DFT results

orthorhombic intermetallic Mg8ZnAl2 in Immm was studied in r²SCAN, where its ε″ (interband, 0.5 eV) equals 87, its ε″ (interband, 0.75 eV) equals 41, its ε″ (interband, 1 eV) equals 37, its ε″ (interband, 1.25 eV) equals 75, its ε″ (interband, 1.5 eV) equals 62 and its ε″ (interband, 2 eV) equals 28.

trigonal Hf2MoC3 (hafnium molybdenum carbide) in P-3m1 was studied in r²SCAN, where its ε″ (interband, 3 eV) equals 10 and its ε″ (interband, 5 eV) equals 12.